First-principles data

[PBEsol] ordered Ba0.25Sr0.75HP (Imm2): formation energy per atom = -0.70 eV atom⁻¹
[r²SCAN] KNa2PO3S (Cm), -1.5% biaxial strain in the (001) plane: lowest optical-branch frequency at the BZ center (negative for an imaginary mode) = 94.18 cm⁻¹, mean high-frequency relative permittivity = 2.664, directionally averaged long-wavelength refractive index = 1.632
[r²SCAN] InGa2AlN2P2 (Pm): Ga–neighbour distance averaged over the 4 closest atoms = 2.183 angstrom, In–neighbour distance averaged over the 4 closest atoms = 2.326 angstrom
[r²SCAN] In3AuAs4 (I-42m) (remark: without LO-TO splitting): ω_max(Γ) = 212 cm⁻¹
[PET-OMAD-S (machine-learned potential)] ordered Ga0.75Al0.25Sb0.5P0.5 (Cmm2): bulk modulus = 62 GPa
[MS-PBEl] V3Mo (Fm-3m): cell volume per atom = 13.9 A^3/atom
[HSE06] Ti3FeAl4 (P4/mmm): lowest optical-branch frequency at the BZ center (negative for an imaginary mode) = 111.6 cm⁻¹
[PET-OMAD-S (machine-learned potential)] Ta4Ru3Al (P4/mmm): bulk modulus = 213 GPa